Calculated properties

[r2SCAN-D4//ωB97X-D3(BJ)] gaseous Si2H4, name: disilene (remark: this method's mean absolute error is over its lab check's limit): vertical ionisation energy (VIE) = 7.99 eV, adiabatic EA = 1.37 eV
[r2SCAN meta-GGA] amorphous indium gallium zinc oxide with an atomic ratio of In:Ga:Zn = 3:1:1, O atom (bonded to 2 In and 1 Ga; 3.14 Å from the defect) at interstitial H (charge +1; as a hydroxyl; nearest metals Ga at 2.6 Å, In at 2.6 Å, In at 2.6 Å, In at 3.0 Å and Zn at 3.2 Å) (remark: such values missed their lab check; a learned potential made the glass): ¹⁷O quadrupole coupling C_Q (eQV_zz/h) = 5.14 MHz, electric field gradient asymmetry parameter = 0.89
[RPBE ΔSCF on r2SCAN+rVV10 geometries] uncovered (111) face of rhodium, C atom (in C8H24N4Ta; bonded to 3 H and N; one of 8 alike) of reacted Ta(NMe2)5 (split into C8H24N4Ta (on Rh) and C2H6N (on Rh)), coverage 1.01 per nm² (remark: not checked against measurements; other products may be lower; the hole is probably overscreened in this small cell; a charge-transfer final state, so the main line may lie higher): ΔE_B(C 1s) relative to C bound to 3 H and N in PDMAT vapor, vacuum-referenced by adding the adsorbate-free surface's work function = 0.19 eV
[r2SCAN+rVV10] free-standing (101) slab of polar orthorhombic (Pca21) HfO2 with 4 cation layers, polar axis c, bare (remark: not checked against measurements; includes the effect of the field from its faces' net charge): surface excess energy per unit area relative to the parent crystal, averaged over both sides = 2.194 J/m^2, ΔE_tot w.r.t. the bulk P21/c phase = 1291.1 meV per cation
[B2GP-PLYP-D3(BJ)//ωB97X-D3(BJ)] the gas-phase dissociative electron attachment e⁻ + SiH2(NsBu2) → SiH(NsBu2)⁻ + H (remark: not checked against measurements): 0 K thermochemical limit for the reaction = 2.06 eV
[r2SCAN on r2SCAN+rVV10 geometries] clean α-Al2O3(0001), intact adsorbed AlEt3, coverage 0.73 per nm² (remark: at best metastable, as a reacted form is lower): adsorbate-induced vacuum level shift relative to the adsorbate-free surface = -0.20 eV
[rev-vdW-DF2] COH* ⟶ CO* + H* at the Si-terminated (011) facet of RhSi (MnP structure type, lattice constants b < a < c) (remark: this method missed its lab check): reaction barrier measured from the adsorbed reactant = 0.33 eV
[HSE06 on r2SCAN geometries] amorphous ternary oxide containing indium and zinc in a mole ratio of 1 to 3, O atom (bonded to 1 In and 3 Zn; 2.71 Å from the defect) at an O vacancy holding two H (charge +2; as one H on metal and a hydroxyl; the missing O was bonded to 2 In and 2 Zn; nearest metals Zn at 1.8 Å, Zn at 2.3 Å, In at 2.5 Å, In at 2.6 Å and Zn at 2.8 Å) (remark: such values missed their lab check; a learned potential made the glass; the sign means little, as η is near 1): ¹⁷O quadrupole coupling C_Q (eQV_zz/h) = 2.43 MHz
[r2SCAN meta-GGA] amorphous indium gallium zinc oxide with an atomic ratio of In:Ga:Zn = 1:1:4, H atom (of a hydroxyl; nearest O at 0.974 and 1.87 Å; its O has Zn at 2.01 Å (which has 4 O), In at 2.19 Å (6 O), Zn at 2.28 Å (5 O)) at an O vacancy holding two H (charge +2; as one H on metal and a hydroxyl; the missing O was bonded to 2 Ga and 1 Zn; nearest metals Ga at 1.8 Å, Zn at 1.9 Å, Ga at 2.0 Å, Ga at 3.2 Å and Ga at 3.4 Å) (remark: such values missed their lab check, which had only other elements; a learned potential made the glass): C_Q(²H) = 0.261 MHz, electric field gradient asymmetry parameter = 0.04
[HSE06 on r2SCAN+rVV10 geometries] van der Waals bilayer of MoSSe in AbA BcB registry with the Se sides of its two Se-Mo-S layers facing each other, sites lettered from the bottom, anions in capitals, in an applied vertical field D/ε0, positive upward, atoms held fixed, steps are vacuum above minus below, without the applied field's own drop (remark: not checked against measurements): electrostatic potential step Δφ at -2 V/nm = -2150.6 mV, electrostatic potential step Δφ at 0 V/nm = -34.8 mV, electrostatic potential step Δφ at 2 V/nm = 2080.8 mV
[r2SCAN meta-GGA] IGZO in R3m, no. 160, point defect Y_Zn, ordered model, charge +1: distance between Y and its nearest O neighbour = 2.13 angstrom, spring constant for stretching between yttrium and the closest oxygen atom = 9.6 eV/Å², Y–O distance (2nd to 4th nearest O atoms) = 2.15 angstrom, bond-stretching force constant between yttrium and each of its 2nd to 4th closest oxygen atoms = 9.4 eV/Å², separation between yttrium and its 5th closest neighboring oxygen atom = 2.40 angstrom, Y–O stretching force constant for the 5th nearest O atom = 1.8 eV/Å²
[B2GP-PLYP-D3(BJ)//ωB97X-D3(BJ)] gaseous Re(O)H⁻, quartet, anion of: hydridooxorhenium (remark: the doublet is spin-contaminated, so the true gap may differ much): relative electronic energy of the doublet state (quartet = 0) = 0.06 eV
[r2SCAN with HSE06 band edges] InAl7N8 in Cm, no. 8, point defect Cr_i, an ordered alloy, with the pure elements as reservoirs (remark: a lower state may be missing; an unsure finite-size correction; not checked against measurements): defect formation energy E^f for a mid-gap Fermi level = 4.59 eV, ground-state defect charge for E_F − E_V = E_g/2 = 2 e
[rev-vdW-DF2] the reaction SiFI* → SiI* + F* on Ru/Si-terminated CsCl-type RuSi(110): F–Si distance in the transition state, breaking bond = 2.30 angstrom, transition-state imaginary-mode wavenumber with immobile slab atoms, sign dropped = 93 1/cm, net Bader charge of the adsorbate at the transition state = -0.32 e, zero-point energy contribution to the forward activation barrier = -0.02 eV
[PBE0-D3(BJ)] the gas-phase reaction ZnH(NMe2) → Zn + HNMe2 (remark: not checked against measurements): reaction enthalpy at 298 K = -6.0 kJ/mol, reaction entropy at 298 K and 1 bar = 110 J/(mol K)
[harmonic transition-state theory on r2SCAN+rVV10//rev-vdW-DF2] SiBrI2(ads) → SiI2(ads) + Br(ads) on TiSi(210) (Si termination, b < c < a setting) (remark: the same calculation in rev-vdW-DF2 missed its lab check on barriers; a bond is so stretched that an adsorbate may be little more than its pieces; no saddle was found on the path): log10 of the reverse rate constant in s⁻¹ at 300 °C, per site at unit coverages = 10.4